a-InGaZnO (In:Ga:Zn = 1:3:6), O atom (bonded to 2 In and 2 Zn; 2.89 Å from the defect) at an O vacancy (charge 0; the missing O was bonded to 1 In and 2 Zn; nearest metals Zn at 1.6 Å, Zn at 1.7 Å, In at 1.9 Å, Zn at 3.0 Å and Zn at 3.0 Å)
functional: LAK on r2SCAN geometries
remark: such values missed their lab check; a learned potential made the glass
C_Q (e²qQ/h) of ¹⁷O: -2.85 MHz

HF_ads + O_ads -> OH_ads + F_ads on t-WSi2(112) (Si-terminated)
functional: harmonic transition-state theory on optB88-vdW//rev-vdW-DF2
remark: the same calculation in rev-vdW-DF2 missed its lab check on barriers; the surface itself rearranges; a lower minimum lies just before the saddle; the saddle is mainly another motion than the bond's breaking
log10 of the forward rate constant in s⁻¹ at 200 °C, per site at unit coverages: 13.0
log10 of the forward rate constant in s⁻¹ at 300 °C, per site at unit coverages: 13.1
log10 of the forward rate constant in s⁻¹ at 400 °C, per site at unit coverages: 12.8

hydrogen interstitial defect in amorphous In-Ga-Zn oxide of metal composition In:Ga:Zn = 1:1:4, 156-atom supercell, sample 4, EF at the CBM, referenced to ½H2
functional: HSE06 hybrid DFT
remark: a learned potential made the glass; the activation energy is too high, to judge by measurements
formation energy of the most stable site plus percolation barrier for migration, charge +1: 0.31 eV

reaction RhCl(CO)2(g) → Rh(s) + 1/2 Cl2(g) + 2 CO(g)
functional: ωB97M-V with measured sublimation enthalpies
remark: this method missed its lab check
enthalpy of reaction at 298 K: 0.20 eV

amorphous InGaZnO4 with a low mass density of 5.24 g cm⁻³, Ga atom (neighbours O at 1.83, 1.84 and 1.85 Å; H at 1.52 Å; nearest metal Ga at 2.97 Å; 1.52 Å from the defect) at an O vacancy holding one H (charge -1; as H on metal; the missing O was bonded to 1 In, 2 Ga and 1 Zn; nearest metals Zn at 1.6 Å, In at 2.0 Å, Ga at 2.3 Å, In at 3.2 Å and Ga at 3.4 Å)
functional: r2SCAN meta-GGA
remark: not checked against measurements; a learned potential made the glass; it may ionize in a larger cell; metals trap two of the electrons, and in HSE06 such forms are almost never as stable as charge +1; without the cell's charged background, about 0.2 eV higher per unit of positive charge; with the core hole its sign may differ
initial-state contribution to the Ga 1s binding energy shift from the average over Ga atoms in the defect-free film: -0.26 eV
Ga 1s binding energy shift without final-state effects, relative to the same atom in the absence of the defect: -0.35 eV

amorphous SiO2 with 4.1 OH per 100 Å² of surface, reaction O-H* + Ru(acac)3 → O-Ru(acac)2* + Hacac (Ru(acac)3 = tris(acetylacetonato)ruthenium) at a full inhibitor layer of (dimethylamino)trimethylsilane (bound by SiMe3(NMe2) + H* → SiC3H9* + C2H7N; 2.8 per nm²), supercell area 1.45 nm², p_gas = 10 Pa
functional: transition-state theory on r2SCAN+rVV10
remark: not checked against measurements; from a constrained structure, not a true saddle; one patch of a glass that a learned potential made; the slab has a lower form; with estimated vibrations
decadic logarithm of the reaction probability per incident molecule at 250 °C: -37.3

bare Ir(111), C atom (in C14H17Ru; bonded to H, 2 C and Ru; one of 4 alike) of reacted Ru(EtCp)2 (split into C14H17Ru (on Ir) and H (on Ir)), coverage 0.98 per nm²
functional: r2SCAN ΔSCF on r2SCAN+rVV10 geometries
remark: not checked against measurements; other products may be lower; a charge-transfer final state, so the main line may lie higher
C 1s core-level shift (CLS), vacuum-aligned by adding the adsorbate-free surface's work function, referenced to C bonded to H, 2 C and Ru in an isolated Ru(EtCp)2 molecule (heavy-neighbour distances 1.43, 1.43 and 2.18 Å): 0.23 eV
final-state (screening) part of the C 1s shift (relative to C bonded to H, 2 C and Ru in gaseous Ru(EtCp)2, 1.43, 1.43 and 2.18 Å from its heavy neighbours, after adding the adsorbate-free surface's work function): -2.03 eV

cluster of 6 Al atoms on W(110), no chemical reaction with the support
functional: r2SCAN+rVV10
remark: this method missed its lab check
energy of the heaped or upright form less the flat-lying form: 1.18 eV

B-tantalum pentoxide, S-for-O substitution, Wyckoff 4e, CN = 2 (Ta), ⟨d⟩ = 1.91 Å, best-case growth for incorporation, μ − μ(element) = -0.18 eV for S and -3.04 eV for O
functional: r2SCAN with HSE06 band edges
remark: the defect may not keep this charge in a larger cell; not checked against measurements
ΔEf(q = -1) with the Fermi energy at the VBM: 6.05 eV
ΔEf(q = -2) with the Fermi energy at the VBM: 10.94 eV

free pair of neutral helium and iridium atoms, lowest state identified, negative values mean the iridium end is negative
functional: scalar-relativistic r2SCAN
electric dipole moment at an internuclear distance of 0.8 Å: 1.15 D
electric dipole moment at an internuclear distance of 0.9 Å: 1.00 D
electric dipole moment at an internuclear distance of 1 Å: 0.83 D
electric dipole moment at an internuclear distance of 1.1 Å: 0.64 D
electric dipole moment at an internuclear distance of 1.2 Å: 0.46 D
electric dipole moment at an internuclear distance of 1.3 Å: 0.29 D

GaP (gallium phosphide), F interstitial, -1 charge state, 1 × 10²⁰ defects per cm³, excluding phonon scattering by free carriers
functional: PBEsol (partly with r2SCAN force constants) + T-matrix and Boltzmann transport
remark: the same calculation in r2SCAN missed its lab check on dopants that give free carriers; the defect's scattering is probably a little low
phonon thermal conductivity at 200 K: 69.5 W/m-K
phonon thermal conductivity at 400 K: 36.4 W/m-K
phonon thermal conductivity at 600 K: 24.9 W/m-K

splitting of chemisorbed BH into boron and hydrogen adatoms on Mo(110) pre-covered by boron at 23.2 atoms/nm², surface cell area 1.12 nm²
functional: rev-vdW-DF2
remark: not checked against measurements
ΔE_rxn (species adsorbed separately): -0.47 eV

wurtzite-type ZnO with cadmium substituted on 4.17% of the cation sites, σ = 0, single SQS configuration, Zn46Cd2O48
functional: r2SCAN+rVV10
effective coordination number of zinc: 4.0
mean bond distance of Zn to its bonded neighbours: 1.968 Å
effective coordination number of cadmium: 4.0
mean bond distance of Cd to its bonded neighbours: 2.164 Å
effective coordination number of oxygen: 4.0
mean bond distance of O to its bonded neighbours: 1.972 Å

bare Ru(0001), reaction Hf(NO3)4 → HfN4O12* (with its ring open) at a full inhibitor layer of (dimethylamino)trimethylsilane (bound by SiMe3(NMe2) → SiC5H14N* + ½ H2; 1.9 per nm²), less one molecule per cell,, 1.57 nm² cell
functional: rev-vdW-DF2//r2SCAN+rVV10
remark: not checked against measurements; other bonds change too
energy of the adsorbed products relative to the separated reactants: -9.14 eV

a-InGaZnO (In:Ga:Zn = 2:1:1), O atom (neighbours Zn at 1.97 Å (which has 4 O), In at 2.26 Å (5 O), In at 2.26 Å (4 O), In at 2.27 Å (6 O); 3.41 Å from the defect) at an O vacancy (charge +1; the missing O was bonded to 2 In and 1 Ga; nearest metals In at 1.9 Å, Ga at 2.2 Å, In at 2.2 Å, Zn at 3.8 Å and In at 3.9 Å)
functional: LAK on r2SCAN geometries
remark: not checked against measurements; a learned potential made the glass; this form is never the stable one in HSE06
one-third of the trace of the ¹⁷O hyperfine tensor: -28.1 MHz
¹⁷O hyperfine principal value (smallest in magnitude): -18.5 MHz
¹⁷O hyperfine coupling Ayy (intermediate-magnitude principal value): -18.8 MHz
¹⁷O hyperfine coupling Azz (largest-magnitude principal value): -47.0 MHz

In-Ga-O in the amorphous phase (In:Ga at. ratio 3:1), O atom (bonded to 3 In and 1 Ga at 1.81 to 2.55 Å), no defects, quench #1
functional: r2SCAN meta-GGA
remark: such values missed their lab check; a learned potential made the glass
C_Q (e²qQ/h) of ¹⁷O: 4.03 MHz
quadrupolar asymmetry parameter ηQ: 0.70